DFT results

- SrI2 (Pnma): GGA-PBE magnetization M 0.00 μB per atom
- Sc2VSi2 (Immm, #71): GGA-PBE max. atomic moment 1.69 Bohr magnetons, μ_0M_s 0.32 T, absolute value of the spin polarization at E_F 25 %, E(lowest non-FM order) − E(FM) 12 meV per magnetic atom